Ni2Mn3O8 in C2/m, Fe atom occupying a Ni lattice site, substitution level 1/8 by GGA-PBEsol -> substitution energy -0.8 eV
B-type Y2O3, Sr atom occupying an Y lattice site (site 2 of 3), substitution level 1/12 by r²SCAN -> substitution energy 4.7 eV
chalcopyrite AgGaS2 in I-42d, Y substituting for Ag, 1 in 16 by GGA-PBEsol (remark: doubtful) -> substitution energy -0.7 eV
Ti2Co in Fd-3m, Zr atom occupying a Ti lattice site (6-fold site), substitution level 1/16 by r²SCAN -> substitution energy 0.4 eV